DFT results

Within EAM (force field), monoclinic PdTa5 [#12] is found to have a volume of 17.9 Å³/atom.
hexagonal LiS [#194] was studied in MS-PBEl, where its theoretical smallest direct gap equals 1.695 eV.
triclinic Ag6Au2Mn [#2] (+2% uniaxial strain along [100], other dimensions held) was studied in r²SCAN, where its net magnetic moment equals 0.49 μB/atom.
Within HSE, orthorhombic IrSi (+1.5% uniaxial strain along [010]) is found to have a density of states within about 0.2 eV of the Fermi level of 0.302 states/eV per atom.
Within r²SCAN, tetragonal BeGeNa2O4 [#82] is found to have a formation energy of -2.20 eV/atom.
Within rigid-ion Morse (force field), monoclinic BaO3Sr2 [#12] is found to have a transverse speed of sound in a polycrystal of 2.577 km/s and an elastic Debye temperature of 324.6 K.
Within MN15-L, tetragonal AgAuNi6 [#123] (spins ferromagnetic) is found to have a net magnetic moment of 0.54 μB/atom.
Within GGA-PBEsol, anti-CdI2-type OTi2 (-3% uniaxial strain along [1-100], other dimensions held) is found to have a density of states within about 0.2 eV of the Fermi level of 0.352 states/eV per atom, a mean Fermi velocity of 3.827 10⁵ m/s, an energy relative to the unstrained cell of 13.06 meV/atom and a uniaxial stress, positive in tension of -11.77 GPa.
tetragonal Al4Hf2Zr [#139] was studied in rSCAN, where its density of states within about 0.2 eV of the Fermi level equals 0.541 states/eV per atom.
COS [R3m] (at 2 GPa) was studied in QSGW, where its theoretical smallest direct gap equals 8.958 eV.
trigonal HfS4Se2Zr2 [#164] was studied in HSEsol, where its theoretical smallest direct gap equals 1.968 eV and its median energy of the optical transitions equals 4.723 eV.
tetragonal CuMn2NiSe4 [#111] was studied in r²SCAN (remark: doubtful), where its volume equals 23.9 Å³/atom.
SiH4 [I-43m] (-1.6% biaxial strain in the (111) plane) was studied in HSE06+D3 (remark: doubtful: two programs disagree under rVV10), where its lattice constant a equals 5.152 Å.
Within GGA-PBEsol, monoclinic PtS6Se2Sn3 [#5] is found to have a mean distance from the Pt site to its 6 nearest neighbours of 2.427 Å.
Within GGA-PBEsol, hexagonal AgAs2Ba2Li [#187] is found to have an elastic constant C33 of 63.46 GPa, an elastic constant C44 of 30.27 GPa, a Poisson's ratio (Hill average) of 0.223, a longitudinal speed of sound in a polycrystal of 3.948 km/s, a transverse speed of sound in a polycrystal of 2.358 km/s and an elastic Debye temperature of 260.6 K.
Within r²SCAN, FeCoNi6B4 [Amm2] is found to have a density of states within about 0.4 eV of the Fermi level of 0.647 states/eV per atom, a spin polarisation near the Fermi level of -34.09 % and a largest spin moment on one atom of 2.728 μB.
Within r²SCAN, tetragonal AgGaHg2Te4 [#121] (-2.25% biaxial strain in the (001) plane) is found to have a lattice constant a of 6.316 Å, a lattice constant c of 13.05 Å, a density of 6.949 g/cm³, a mean distance to the nearest neighbour of 2.703 Å, a shortest distance from Ag to its first shell of neighbours of 2.769 Å and a longest distance from Ag to its first shell of neighbours of 2.769 Å.
orthorhombic AlIn4P4Sb [#44] was studied in SevenNet-l3i5 (machine-learned potential), where its lowest optical phonon at the zone centre (negative if imaginary) equals 43.88 cm⁻¹.
Within optB86b-vdW, Nb2Ag [P4/nmm] (remark: doubtful: it includes the strain energy of another functional's geometry) is found to have a formation energy of 0.12 eV/atom.
Within rev-vdW-DF2, trigonal HfSe2Te2Zr [#164] (-1% biaxial strain in the (0001) plane) is found to have a volume of 27.2 Å³/atom.
Within r²SCAN, tetragonal Ag3Al3Co2 [#123] (remark: doubtful) is found to have a lowest optical phonon at the zone centre (negative if imaginary) of 68.93 cm⁻¹.
Within SevenNet-0 (machine-learned potential), orthorhombic PbSe3SnZn [#44] is found to have a formation energy of -0.46 eV/atom.
tetragonal P2SiSn [#122] was studied in DFT-LDA (remark: doubtful: it includes the strain energy of another functional's geometry), where its formation energy equals 0.03 eV/atom.
kesterite-type Cu2GeSe4Zn was studied in GGA-PBEsol, where its formation energy equals -0.34 eV/atom.